{"compound": "polar orthorhombic (Pca21) HfO2 with Er on 6.25% of the cation sites and compensating vacancies on 1.56% of the O sites", "system": "clamped to the polar phase's (001) plane at -2% biaxial strain, in its own lowest orientation, one quasi-random Hf30Er2O63 cell", "method": "r²SCAN+rVV10", "effective coordination number of Er": 6.3, "mean bond length of Er [Å]": 2.243, "effective coordination number of Hf": 6.7, "mean bond length of Hf [Å]": 2.127, "effective coordination number of O": 3.4, "mean bond length of O [Å]": 2.130}
{"compound": "antipolar Pbca phase of ZrO2 with Er substituted on 6.25% of the cation sites and 1.56% of the O sites vacant for charge compensation", "system": "εxx = εyy = -2% referred to the polar phase's (001) plane, this phase's own lowest-energy orientation, one SQS realization, Zr30Er2O63", "method": "r²SCAN+rVV10", "effective coordination number of Er": 6.4, "mean bond length of Er [Å]": 2.249, "effective coordination number of Zr": 6.7, "mean bond length of Zr [Å]": 2.146, "effective coordination number of O": 3.4, "mean bond length of O [Å]": 2.149}